Calculated properties

We ran r2SCAN+rVV10 on Cs2Br5Cl12 [C2/m] and found that its largest spin moment within a sphere is 0.21 μB.
We ran r2SCAN on the Sc-Co-Cu-In compound ScCoCuIn [F-43m, cubic] and found that its largest spin moment within a sphere is 1.71 μB.